DFT results

ZrAgAl in P-62m
functional: GGA-PBEsol
average DOS within approximately ±0.2 eV of the Fermi level: 0.418 states/eV per atom
Hill-averaged shear modulus G_H: 56.13 GPa
Hill-averaged Young's modulus: 146.3 GPa
elastic modulus C11: 186.7 GPa
elastic modulus C12: 83.16 GPa
elastic modulus C13: 100.8 GPa